First-principles data

We ran r2SCAN on monoclinic strontium ruthenium oxide (SrRu3O6) (C2/m) and found that its K0 is 103 GPa. When Cl_i in K2NiF4-type dicalcium germanate (I4/mmm) is calculated with the study of a defect (r²SCAN, against HSE06's band edges, with one trapped carrier's self-interaction removed), the E_form (mid-gap Fermi level, growth conditions favoring the defect) is 3.94 eV and the chlorine interstitial defect formation energy relative to the pure element, with the Fermi level at midgap is 2.40 eV. When the (021) surface plane of orthorhombic manganese titanium oxide (MnTi2O4) (Pnnm) is calculated with r2SCAN (remark: on (021), next to Mn), the adsorption energy ΔE_ads of H2 dissociated into neighboring fragments, calculated with r2SCAN is -0.42 eV. When orthorhombic barium scandium selenide (BaSc2Se4) (Pnma) is calculated with HSEsol, the cell volume per atom is 25 A^3/atom.